{"formula": "cubic Sc4Ir7Si6", "sg": "Im-3m, #229", "case": "neutral Sc on the Si site (ScSi), 34 atoms per supercell, pure elements as reference", "xc": "r2SCAN meta-GGA", "formation energy [eV]": 1.24}
{"formula": "tetragonal FePdNi2", "sg": "P4/mmm, #123", "case": "neutral Ni on the Pd site (NiPd), 32 atoms per supercell, pure elements as reference", "xc": "MACE-MPA-0 (machine-learned potential)", "formation energy [eV]": 0.00}
{"formula": "Mg2Zn5O7", "sg": "R3m", "case": "neutral Zn-on-Mg antisite (site 1 of 2), 42-atom cell, from the pure elements", "xc": "SevenNet-0+D3(BJ) (machine-learned potential)", "formation energy [eV]": 2.49}
{"formula": "tetragonal ordered Sn0.5Si0.5O2", "sg": "P-42_1m, #113", "case": "neutral Sn on the Si site (SnSi), 24 atoms per supercell, pure elements as reference", "xc": "DFT-LDA", "remark": "doubtful: it includes the strain energy of another functional's geometry", "formation energy [eV]": 4.07}
{"formula": "hexagonal NaLaNi4Si2", "sg": "P-6m2, #187", "case": "neutral interstitial La (La_i), 32 atoms per supercell, pure elements as reference", "xc": "r2SCAN meta-GGA", "formation energy [eV]": -1.87}
{"formula": "trigonal ordered In0.5Al0.5N", "sg": "P3m1, #156", "case": "neutral interstitial N (N_i), 36 atoms per supercell, pure elements as reference", "xc": "PET-OMat-S (machine-learned potential)", "formation energy [eV]": 2.80}
{"formula": "hexagonal TiMoN2", "sg": "P-6m2, #187", "case": "neutral missing Mo atom (VMo), 36 atoms per supercell, pure elements as reference", "xc": "DFT-LDA", "formation energy [eV]": 3.34}
{"formula": "trigonal CdSn2Te3", "sg": "P-3m1, #164", "case": "neutral interstitial Cd (Cd_i), 24 atoms per supercell, pure elements as reference", "xc": "GGA-PBEsol", "remark": "doubtful", "formation energy [eV]": 1.49}